Simulation summary

CCSD(T)//ωB97X-D3(BJ) gives the gas-phase dissociative ionization e⁻ + Se(vinyl)Cl → Se(vinyl)⁺ (rearranged) + Cl + 2 e⁻ (remark: not checked against measurements; a ground state's spin is unsure) a thermochemical threshold energy at 0 K of 10.96 eV.

HSE06 on r2SCAN geometries predicts that an O atom (bonded to 3 In and 1 Zn; 3.32 Å from the defect) at an O vacancy (charge +2; the missing O was bonded to 3 In; nearest metals In at 2.3 Å, In at 2.4 Å, In at 2.7 Å, Ga at 3.0 Å and Zn at 3.1 Å) in amorphous In-Ga-Zn oxide (In:Ga:Zn = 4:2:3) (remark: such values missed their lab check; a learned potential made the glass; includes a lasting rearrangement of the glass) has a quadrupole coupling C_Q of ¹⁷O of -4.56 MHz.

HSE06 predicts that C on N's site in BN (F-43m) (charge 0, spin 1/2, about C3v symmetry, nucleus: N with 4 B at 1.53 to 1.58 Å, 2.62 Å from the atom with the most spin, mean of 3 alike) has a principal ¹⁴N hyperfine value (smallest in size) of 1.17 MHz, a principal ¹⁴N hyperfine value (middle in size) of 1.23 MHz, a principal ¹⁴N hyperfine value (largest in size) of 9.40 MHz and a core-polarization part of the isotropic ¹⁴N hyperfine coupling of -2.43 MHz.

PBE0-D3(BJ)//ωB97X-D3(BJ) predicts that the unimolecular gas-phase decomposition of Co(CO)₂ to Co(CO) + CO (remark: not checked against measurements; the double hybrid and the other functionals disagree) has a bond dissociation energy at 0 K of 1.82 eV.

transition-state theory on optB88-vdW//r2SCAN+rVV10 (no better than guessing on published processes) gives the initial uptake of HfCl4 after the inhibitor ethanol (100 Pa; a layer with a one-molecule gap in each cell wherever it stays) on natively oxidized Cu (modeled by Cu₂O(100), 5.6 μ-OH/nm²) vs amorphous SiO₂ (4.1 OH/nm²) (P_prec = 10 Pa) (remark: r2SCAN+rVV10 missed its lab check on sticking probabilities; first steps on ideal surfaces, not a film's selectivity; one patch of a glass that a learned potential made; the limits are for a further step that takes 1 s or no time; the slab has a lower form; this approach missed its lab check on selectivity; uptake on oxidised Cu may be too low) a lower limit of log10 of the uptake rate on oxidised Cu over that on SiO2 (150 °C) of -3.3, a lower limit of log10 of the uptake rate on oxidised Cu over that on SiO2 (250 °C) of -3.5, a lower limit of log10 of the uptake rate on oxidised Cu over that on SiO2 (350 °C) of -3.5, a upper limit of log10 of the uptake rate on oxidised Cu over that on SiO2 (150 °C) of 0.0, a upper limit of log10 of the uptake rate on oxidised Cu over that on SiO2 (250 °C) of 0.0 and a upper limit of log10 of the uptake rate on oxidised Cu over that on SiO2 (350 °C) of -0.1.

harmonic transition-state theory on RPBE//rev-vdW-DF2 gives the reaction Ru(Me-amd)2(CO)2* → Ru(CH3NC(CH3)NCH2)(Me-amd)(CO)2* + H* on Ru/Si-terminated CsCl-type RuSi(110) (Me-amd: N,N'-dimethylacetamidinate) (remark: no saddle, and the path may rise further) a log10 of the backward rate constant in s⁻¹ (300 °C, per site at unit coverages) of 13.1 and a log10 of the reaction probability per collision from the gas (300 °C) of -16.7.

PBEsol on rescaled r2SCAN geometries gives an isolated [100] wire in vacuum, 0.48 nm in diameter, of Al1 Mo3 (Pm3̄n) (longitudinal transport at 300 K, one 6-atom Al₂Mo₄ unit per period) (remark: not checked against measurements) a ballistic conductance (Fermi level shifted by -0.2 eV) of 4.00 G₀, a ballistic conductance (Fermi level shifted by -0.1 eV) of 4.00 G₀, a ballistic conductance (Fermi level shifted by +0.1 eV) of 3.36 G₀ and a ballistic conductance (Fermi level shifted by +0.2 eV) of 2.94 G₀.

r2SCAN predicts that Br on O's site in alpha-Al2O3 (R-3c) (net spin 0 μB at charge +1 and 1 μB at charge 0) (remark: one charge is never the lowest (negative U); one charge would lose its carrier to a band) has a mass-weighted displacement ΔQ between the charge states (+1/0) of 6.02 amu^½ Å and a largest displacement of an atom between the charge states (+1/0) of 0.93 Å.